| formula | symmetry | case | method | remark | result |
|---|---|---|---|---|---|
| a Si dangling bond (backed by two N and one O) with As in place of the Si near the interface of Si4O5N2 on Si(001) | - | 4.1 Å into the amorphous Si4O5N2 from interface 1 | HSE06 | one site in one model; one charge is only metastable; this method missed its lab check | transition level above valence band of Si (0/-1) 1.23 eV |
| O-vacancy–F complex near the interface of SiO₂ on the basal polar faces of 4H-SiC | - | depth 5.0 Å in a-SiO₂ from interface 1, on Si-face 4H-SiC (0001) | TASK | one site in one model; shallow levels aren't counted | stable charge with the Fermi level at the VBM of 4H-SiC 1 e; stable charge with the Fermi level at the CBM of 4H-SiC -1 e |
| amorphous As2Se3 | - | reaction As-As + HF → As-F + H-As of one molecule with one As-As bond, at one 2.52 Å bond picked as typical, with the attacked As bonded to 2 Se and 1 As, and the leaving As to 2 Se and 1 As at angles of 93° and 106° to the bond | PBE0-D3(BJ) on r2SCAN+rVV10 geometries | the same calculation in r2SCAN+rVV10 missed its lab check on reaction energies; a learned potential made the glass | reaction energy (from the free gas and the empty glass, negative if favourable) 0.72 eV |
| amorphous oxide of In and Ga in the atomic ratio 2:1 | - | O atom (of a hydroxyl; neighbours Ga at 2.04 Å (which has 6 O), In at 2.32 Å (5 O), In at 2.39 Å (6 O); H at 0.971 Å; 0.97 Å from the defect) at interstitial H (charge +1; as a hydroxyl; nearest metals Ga at 2.4 Å, In at 2.6 Å, Ga at 2.9 Å, In at 2.9 Å and In at 3.1 Å) | r2SCAN with a full core hole | such values missed their lab check; a learned potential made the glass | shift of the onset of the O K-edge absorption (relative to the same atom without the defect) 2.13 eV; shift of the centroid of the O K-edge absorption (relative to the same atom without the defect) 0.70 eV |
| bare Ru(0001) | - | band of the skeletal bend at W bonded to five F and three Ru (mixed with the Ru-F stretch of F bonded to Ru and W; the higher in wavenumber of 2 such; one mode per cell) at the reacting site after the step WF6 → WF5* + F*, 1.0 nm² cell | rev-vdW-DF2 | such values missed their lab check in r2SCAN+rVV10; the product may have lower forms | harmonic wavenumber 345 cm-1 |
| ordered Hf₀.₅Zr₀.₅O₂ | Pc | Ta_Hf-Sr_Hf complex, polar orthorhombic phase, Hf and Zr in alternate (001) planes, charge -1, atom: Ta with 7 O at 1.86 to 2.25 Å, part of the defect | r2SCAN ΔSCF | such values missed their lab check, which had only other elements; the frozen core may make Ta's shifts 10 to 20% too large | core-level Ta 4f binding-energy shift (relative to Ta on Hf's site at charge +1) -0.43 eV; initial-state part of the Ta 4f shift (relative to Ta on Hf's site at charge +1) -0.47 eV; final-state (screening) part of the Ta 4f shift (relative to Ta on Hf's site at charge +1) 0.04 eV |
| α-Al₂O₃ | - | Zr_Al-Ge_Al complex, charge +1, spin 1/2, about C3 symmetry, nucleus: Al with 6 O at 1.83 to 1.98 Å, 3.41 Å from the atom with the most spin, mean of 3 alike | HSE06 | this charge is never the stable one; the isotropic part lacks core polarization | principal ²⁷Al hyperfine value (smallest in size) 3.54 MHz; principal ²⁷Al hyperfine value (middle in size) 3.69 MHz; principal ²⁷Al hyperfine value (largest in size) 5.47 MHz |
| reaction 2 Mo2N(s) + N2H4(g) → 4 MoN(s) + 2 H2(g) | - | - | RPBE//rev-vdW-DF2 | not checked against measurements | electronic reaction energy -1.30 eV; reaction free energy with each gas at 1 bar (200 °C) -1.98 eV; reaction free energy with each gas at 1 bar (300 °C) -2.02 eV; reaction free energy with each gas at 1 bar (400 °C) -2.07 eV |